Computed values

Compound	Case	Method	Remark	Result
amorphous Si2N2O network	reaction Si-N + H2O → Si-OH + H-N of one molecule with one Si-N bond, one scissile bond of 1.88 Å selected for a low-lying transition state, with 4 N around the target Si and 3 Si around the leaving N, whose other bonds are at 89° and 156° to it	r²SCAN on r²SCAN+rVV10 geometries	barely checked against measurements; a learned potential made the glass; other bonds change too; probably about 0.2 eV too low, to judge by coupled cluster on molecules	transition-state energy (relative to the free gas and the empty glass) 0.25 eV; activation barrier (from the molecule's lowest state beside the bond) 0.11 eV
bare (0001) face of ruthenium	reaction [C4H9S]* + Ru(EtCp)(dmpd) → dmpd* + [C4H9S]Ru(EtCp) (Ru(EtCp)(dmpd) = (2,4-dimethylpentadienyl)(ethylcyclopentadienyl)ruthenium) at a full inhibitor layer of butanethiol (bound by BuSH → C4H9S* + ½ H2; 5.7 per nm²), A = 1.57 nm² per cell	rev-vdW-DF2//r²SCAN+rVV10	not checked against measurements; from a constrained structure, not a true saddle	transition-state energy (relative to the separated reactants) 7.01 eV; activation barrier (from the adsorbed state) 7.45 eV
bare (0001) face of cobalt	reaction MoO2Cl2 → MoO2Cl* + Cl* at a full inhibitor layer of acetic acid (bound by AcOH → C2H3O2* + ½ H2; 6.8 per nm²), A = 1.47 nm² per cell	optB88-vdW//r²SCAN+rVV10	not checked against measurements; the top may be a constrained point on the way into the layer	transition-state energy (relative to the separated reactants) 0.37 eV
bare (110) face of tungsten	reaction Mo(CO)6 → Mo(CO)6* (between the inhibitors) at a full inhibitor layer of 2,2,6,6-tetramethyl-3,5-heptanedione (enol) (bound by Hthd → C11H19O2* + ½ H2; 1.3 per nm²), A = 1.48 nm² per cell	r²SCAN+rVV10	not checked against measurements; the top may be a constrained point on the way into the layer	transition-state energy (relative to the separated reactants) 0.55 eV
amorphous GeS2	reaction S-S + HF → S-F + H-S of one molecule with one S-S bond, mean over 3 typical bonds	rev-vdW-DF2 on r²SCAN+rVV10 geometries	barely checked against measurements; a learned potential made the glass; probably about 0.2 eV too low, to judge by coupled cluster on molecules; many such bonds gave no path; at some sites a higher saddle may lie on the way	transition-state energy (relative to the free gas and the empty glass) 1.99 eV; activation barrier (from the molecule's lowest state beside the bond) 2.32 eV
amorphous Al2O3 with 7.2 OH per nm²	reaction O-[C4H12NSi]* + MoOCl4 → O-MoOCl3* + [C4H12NSi]Cl at a full inhibitor layer of bis(dimethylamino)dimethylsilane (bound by SiMe2(NMe2)2 + H* → SiC4H12N* + C2H7N; 1.8 per nm²), less one molecule per cell,, 1.11 nm² cell	HSE06-D3(BJ)//r²SCAN+rVV10	not checked against measurements; an unconfirmed saddle; one patch of a glass that a learned potential made; other bonds change too; the slab has a lower form	transition-state energy (relative to the separated reactants) -0.74 eV; activation barrier (from the adsorbed state) 0.58 eV
amorphous HfO2 with 6.7 OH per nm²	reaction O-[C6H11]* + Ru(EtCp)2 → O-Ru(EtCp)* + [C6H11]EtCp (Ru(EtCp)2 = bis(ethylcyclopentadienyl)ruthenium) at a full inhibitor layer of 3-hexyne (bound by hexyne + H* → C6H11*; 2.5 per nm²), less one molecule per cell,, 1.19 nm² cell	rev-vdW-DF2//r²SCAN+rVV10	not checked against measurements; one patch of a glass that a learned potential made	transition-state energy (relative to the separated reactants) 2.43 eV; reaction energy (from the separated reactants to the adsorbed products) 1.52 eV; reaction energy (from the separated reactants to the separated products) 2.49 eV
a-SiO2 with an OH site density of 4.1 sites/nm²	reaction O-H* + HfCp(OMe)3 → O-Hf(C5H5)(OMe)2* + MeOH (HfCp(OMe)3 = (cyclopentadienyl)trimethoxohafnium) at a full inhibitor layer of (dimethylamino)trimethylsilane (bound by SiMe3(NMe2) + H* → SiC3H9* + C2H7N; 2.8 per nm²), A = 1.45 nm² per cell	optB88-vdW//r²SCAN+rVV10	not checked against measurements; one patch of a glass that a learned potential made; the slab has a lower form	transition-state energy (relative to the separated reactants) 0.47 eV; activation barrier (from the adsorbed state) 1.44 eV; shift of the transition-state energy by the inhibitor (inhibited less uninhibited surface, each at its best site) 1.74 eV; reaction energy (from the separated reactants to the adsorbed products) 0.37 eV; reaction energy (from the separated reactants to the separated products) 0.67 eV
bare (111) face of platinum	reaction MoCl5 → MoCl4* + Cl* at a full inhibitor layer of ethanol (bound by EtOH → C2H5O* + ½ H2; 4.2 per nm²), A = 1.67 nm² per cell	optB88-vdW//r²SCAN+rVV10	not checked against measurements; from a constrained structure, not a true saddle; the reference layer relaxed to a lower form	transition-state energy (relative to the separated reactants) -0.68 eV; activation barrier (from the adsorbed state) 0.25 eV; shift of the transition-state energy by the inhibitor (inhibited less uninhibited surface, each at its best site) 1.67 eV
bare (111) face of copper	reaction [C4H10O3P]* + Ru(tmm)(CO)3 → [C4H10O3P]Ru(tmm)(CO)2* + CO (Ru(tmm)(CO)3 = tricarbonyl(trimethylenemethane)ruthenium) at a full inhibitor layer of butylphosphonic acid (bound by BuPO3H2 → PC4H10O3* + ½ H2; 5.4 per nm²), less one molecule per cell,, A = 1.48 nm² per cell	optB88-vdW//r²SCAN+rVV10	not checked against measurements; from a constrained structure, not a true saddle; the products lie above the transition state; the reference layer relaxed to a lower form; the top may be a constrained point on the way into the layer	transition-state energy (relative to the separated reactants) 2.46 eV
amorphous Si3N4, surface groups: 4.3 NH2/nm² + 4.3 NH/nm²	reaction [C5H7O2]* + Ru(EtCp)(dmpd) → dmpd* + [C5H7O2]Ru(EtCp) (Ru(EtCp)(dmpd) = (2,4-dimethylpentadienyl)(ethylcyclopentadienyl)ruthenium) at a full inhibitor layer of acetylacetone (enol) (bound by Hacac + NH2* → C5H7O2* + NH3; 3.4 per nm²), A = 1.16 nm² per cell	r²SCAN+rVV10	not checked against measurements; a structure isn't fully relaxed; from a constrained structure, not a true saddle; its edge-sharing tetrahedra may be unusually reactive; one patch of a glass that a learned potential made; the slab has a lower form	transition-state energy (relative to the separated reactants) 7.51 eV; activation barrier (from the adsorbed state) 8.26 eV
amorphous WO3 with 4.1 OH per nm² (a model of tungsten's native oxide)	reaction O-H* + HfCl4 → O-HfCl3* + HCl at a full inhibitor layer of acetic acid (bound by AcOH + OH* → C2H3O2* + H2O; 3.4 per nm²), less one molecule per cell,, 1.46 nm² cell	HSE06-D3(BJ)//r²SCAN+rVV10	not checked against measurements; one patch of a glass that a learned potential made	transition-state energy (relative to the separated reactants) -0.47 eV; shift of the transition-state energy by the inhibitor (inhibited less uninhibited surface, each at its best site) 0.39 eV; reaction energy (from the separated reactants to the adsorbed products) -0.53 eV
model native oxide of Mo: a-MoO3, 4.1 OH nm⁻²	reaction O-H* + Ru(tmm)(CO)3 → O-Ru(CO)3(tmm·H)* (Ru(tmm)(CO)3 = tricarbonyl(trimethylenemethane)ruthenium) at a full inhibitor layer of (dimethylamino)trimethylsilane (bound by SiMe3(NMe2) + H* → SiC3H9* + C2H7N; 2.7 per nm²), A = 1.46 nm² per cell	optB88-vdW//r²SCAN+rVV10	not checked against measurements; a higher saddle may lie on the way; a surface atom is drawn up, over an unknown barrier; an unconfirmed saddle; one patch of a glass that a learned potential made	transition-state energy (relative to the separated reactants) 0.89 eV; activation barrier (from the adsorbed state) 1.57 eV; shift of the transition-state energy by the inhibitor (inhibited less uninhibited surface, each at its best site) 0.89 eV
organosilicate glass (SiCOH) with one methyl group to three Si (modelled as Si30C10O55H30)	reaction Si-O + HCl → Si-Cl + H-O of one molecule with one Si-O bond, at one 1.63 Å bond picked as typical, with the attacked Si bonded to 3 O and 1 C, and the leaving O to 2 Si at an angle of 144° to the bond	PBE0-D3(BJ) on r²SCAN+rVV10 geometries	barely checked against measurements; the glass is a bond-switching model; probably about 0.2 eV too low, to judge by coupled cluster on molecules; the highest of 2 saddles	transition-state energy (relative to the free gas and the empty glass) 1.68 eV; activation barrier (from the molecule's lowest state beside the bond) 1.37 eV
clean TiN (100) facet	reaction MoOCl4 → MoOCl3* + Cl* at a full inhibitor layer of butanethiol (bound by BuSH → C4H9S* + ½ H2; 5.6 per nm²), A = 1.78 nm² per cell	rev-vdW-DF2//r²SCAN+rVV10	not checked against measurements; from a constrained structure, not a true saddle; its electronic state is in doubt; the inhibitors move aside, over an unknown barrier; the reference layer relaxed to a lower form	transition-state energy (relative to the separated reactants) 1.76 eV; shift of the transition-state energy by the inhibitor (inhibited less uninhibited surface, each at its best site) 6.23 eV
phosphosilicate glass (PSG) with P:Si = 1:8 (Si32P4O74 model)	reaction P-O + NH3 → P-NH2 + H-O of one molecule with one P-O bond, for one 1.59 Å P–O bond chosen for its low-energy transition state, attacked P coordinated by 4 O, leaving O by 2 P, P–O–P angle 132°	rev-vdW-DF2 on r²SCAN+rVV10 geometries	barely checked against measurements; the glass is a bond-switching model; probably about 0.2 eV too low, to judge by coupled cluster on molecules; the highest of 2 saddles; a higher saddle may lie on the way	transition-state energy (relative to the free gas and the empty glass) 0.92 eV; activation barrier (from the molecule's lowest state beside the bond) 1.17 eV